Computed values

[r²SCAN] amorphous phase of In-Ga-Zn-O with 1:4:1 cation stoichiometry, O atom (bonded to 1 In and 2 Ga; 3.86 Å from the defect) at interstitial H (charge -1; as H on metal; nearest metals Ga at 1.6 Å, Ga at 2.5 Å, In at 2.7 Å, Ga at 2.9 Å and Ga at 3.4 Å) (remark: not checked against measurements; a learned potential made the glass; usually not the lowest form at this charge; without the cell's charged background, about 0.2 eV higher per unit of positive charge; with the core hole its sign may differ): initial-state O 1s core-level shift (CLS) from the mean O binding energy in the defect-free film = 0.18 eV, initial-state chemical shift of the O 1s XPS binding energy from the same atom's defect-free value = -0.09 eV